gaseous Zr(GeH3)(NMe2)3⁻ (doublet, anion of: tris(dimethylamido)(germyl)zirconium) was studied in ωB97X-D3(BJ), where its energy of zero-point vibrations equals 7.166 eV.

the gas-phase protolysis Ni(CH2CHCH2)Cp + HN(CH3)2 → Ni(N(CH3)2)Cp + CH3CHCH2 was studied in PBE0-D3(BJ)//ωB97X-D3(BJ) (remark: the same calculation in ωB97M-V missed its lab check on activation energies), where its enthalpy of activation at 298 K (triplet pathway, from separated reactants) equals 68.2 kJ/mol.

Within HSE06 on r²SCAN geometries, an O atom (bonded to 1 In, 2 Ga and 1 Zn; to 2 In and 1 Ga without the defect; 2.57 Å from the defect) at an O vacancy with one H 3.6 Å away (charge -1; as H on metal; the missing O was bonded to 2 In and 1 Ga; the metals nearest to the vacant site are Zn at 1.5 Å, In at 1.9 Å, Zn at 2.1 Å, Zn at 2.6 Å and Ga at 3.0 Å) in melt-quenched amorphous InGaZnO$_4$ (quench rate 270 K/ps) (remark: such values missed their lab check; a learned potential made the glass; metals trap two of the electrons, and in HSE06 such forms are almost never as stable as charge +1; includes a lasting rearrangement of the glass) is found to have a ¹⁷O QCC (C_Q) of -1.87 MHz.

Within r2SCAN, an O atom (bonded to 3 In and 1 Zn; 2.66 Å from the defect) at an O vacancy holding one H (charge +1; as H on metal; the missing O was bonded to 4 In; nearest metals In at 1.9 Å, In at 2.1 Å, In at 2.4 Å, In at 2.6 Å and In at 3.3 Å) in amorphous In-Zn mixed oxide with a molar In-to-Zn ratio of 2:1 (remark: such values missed their lab check; a learned potential made the glass; the sign means little, as η is near 1) is found to have a ¹⁷O QCC (C_Q) of -2.41 MHz and an EFG asymmetry parameter η of 0.99.

the Si-N bond-breaking reaction in wet etching of silicon nitride by aqueous HF plus H$_3$O⁺ (cluster model Si(OH)$_3$-NHSi(NH$_2$)$_3$) (3 further explicit waters, etchant at 1 mol/L, its parts already together, associative path) was studied in r²SCAN-D4/SMD//B3LYP-D4 (remark: this method missed its lab check; ωB97M-V's Si-N barriers are far below those from measured etch rates), where its Δ‡G at 25 °C (greatest increase from the reactants or any preceding local minimum) equals 32.7 kJ/mol and its log10(k$_{Eyring}$/s⁻¹) per bond at 25 °C with 1 mol/L pre-associated etchant equals 7.1.

Within r2SCAN, Sb migration along the hcp Ru (10$\bar{1}$1)[1$\bar{2}$10] symmetric tilt GB (remark: this method missed its lab check) is found to have an energy difference between substitutional Sb and the most stable state of Sb there of 0.00 eV and a ΔE(Sb_Ru–V_Ru) vs. the lowest-energy Sb configuration there of 1.35 eV.

Within r²SCAN+rVV10 on r²SCAN geometries, brittle cleavage along a (001) sheet of N solutes occupying Si lattice sites in molybdenum disilicide (space group #139) (C11b structure, 2.44 N per nm² or 1 per 4 primitive cells of the plane, neutral cell, cut between atomic planes 1.33 Å apart, with Si outermost on both sides) (remark: not checked against measurements) is found to have a change in the work of rigid separation from the pure host value, per nitrogen atom of -2.57 eV, a peak cohesive stress in unrelaxed cleavage, approximated by the stress at r2SCAN's peak-stress opening of 30.6 GPa and a relative change in maximum cleavage stress with respect to the pristine crystal, estimated at the separation where the r²SCAN traction peaks of -15.9 %.

Within HSE06, a vacant Si site near the boundary between SiO$_2$ and a Si(111) substrate (4.0 Å into the Si from interface 1, at a site bonded to 4 Si) (remark: one site in one model) is found to have a net magnetic moment (spin only) in charge state -2 of 0.00 Bohr magnetons and a R$_{min}$(Si-Si) across the vacancy (charge -2) of 2.66 Å.

Within HSE06, an adatom of H on free-standing monolayer WSi2N4 (remark: one charge is never the lowest in HSE06 (negative U); such values missed their lab check) is found to have a (1+/0) charge transition level above the VBM of 1.54 eV, a (1+/0) charge transition level below the CBM of 1.10 eV, a defect level ε(+1/0) with respect to the vacuum level of -3.94 eV, a (0/1-) charge transition level above the VBM of 0.74 eV, a (0/1-) charge transition level below the CBM of 1.90 eV and a defect level ε(0/-1) with respect to the vacuum level of -4.74 eV.

Within DD-PBE0 + transition-state theory with r²SCAN prefactors, hydrogen interstitial (H_i) in amorphous In-Ga oxide with In:Ga = 2:1 (mean over samples) (remark: a learned potential made the glass; the activation energy is too high, to judge by measurements) is found to have a common logarithm of the defect's diffusion coefficient in cm² s⁻¹, charge state +1, 100 °C of -18.6.

Within ωB97M-V//ωB97X-D3(BJ), the protonolysis reaction SiH(CH$_3$)(NH$_2$)$_2$(g) + NH$_3$(g) → SiH(NH$_2$)$_3$(g) + CH$_4$(g) is found to have an Eckart tunnelling factor κ at 100 °C for the highest TS of 4.2, an Eckart tunnelling factor κ at 200 °C for the highest TS of 2.2, an Eckart tunnelling factor κ at 300 °C for the highest TS of 1.7 and an Eckart tunnelling factor κ at 400 °C for the highest TS of 1.4.

An O atom (bonded to 3 Zn at 1.90 to 1.91 Å) in amorphous Ga-Zn mixed oxide with a molar Ga-to-Zn ratio of 1:2 (defect-free, quenched sample 3) was studied in LAK on r²SCAN geometries (remark: such values missed their lab check; a learned potential made the glass), where its ¹⁷O QCC (C_Q) equals 3.82 MHz.